Calculated properties

Calculations on PbB₂O₃F₂ (P31m, trigonal) with DFT-r2SCAN yield a magnetization M of 0.00 μB per atom.
With DFT-PBEsol, we obtain for Pa₇Fe (Cmcm, orthorhombic) a magnetization M of 0.00 μB per atom.
With r2SCAN+rVV10, we obtain for potassium graphitide (R3m, rhombohedral) a spectral width of the transparent region above the lowest plasmon frequency of 1.00 eV, a width of the hyperbolic energy window of 0.96 eV, a chroma of 81, a lightness L* of 70, an a* value of 8 and a b* value of 80.
With r2SCAN with independent particles and HSE06's gap, where absorption reaches 1 per μm, we obtain for thallium fluorosilicate (Fm3̄m, cubic) (gap: HSE06, wavelength: 589, thickness: 500) a threshold energy hν for an absorption coefficient of 1 per micron of 6.12 eV.
Calculations on WSe₂O₇ (P1, triclinic) with r2SCAN+rVV10 yield a formation energy per atom of -1.32 eV per atom.
Calculations on Ba₂TaNb₄O₉ (P4/mmm, tetragonal) with PBEsol, Reuss's bound at 300 K yield a Reuss-averaged bulk modulus at 300 K (PBEsol) of 187.9 GPa.
Calculations on Tl₂BaF₄ (I4/mmm, tetragonal) with DFT-r2SCAN yield an ion-clamped dielectric constant of 3.21, a lowest optical phonon frequency of 44 cm-1 and a maximum phonon frequency ω_max of 322 cm-1.
With G0W0 from r2SCAN, we obtain for RbTaO₂(OH)₂ (Ama2, orthorhombic) a minimum direct band gap E_g (G0W0 on r2SCAN) of 5.61 eV and a difference between the direct and fundamental band gaps (G0W0 from r2SCAN) of 0.27 eV.
With DFT-r2SCAN, we obtain for K3Cu4Se4 (C2/m) (wavelength: 633, thickness: 10) a b* value of 2, a chroma of 3, an α_sol (flat surface) of 74 %, a T_vis (daylight, 10 nm thick film) of 75 %, a width of the hyperbolic energy window of 1.17 eV and a reflectance difference between polarizations at 633 nm of 14 points.
With DFT-HSE06, we obtain for Li₃VS₄ (P4̄3m, cubic) a theoretical energy band gap of 2.98 eV.
Calculations on SrZnNBr (Cmcm) with DFT-r2SCAN yield a density ρ of 4.10 g cm⁻³, an energy relative to competing phases of -32 meV per atom and a cohesion energy of 3.55 eV per atom.
With r2SCAN+rVV10, from the Fermi surface, we obtain for Sr₂PtGaGe₂ (P6̄m2, hexagonal) a mean plasma energy ħω_p of 3.60 eV.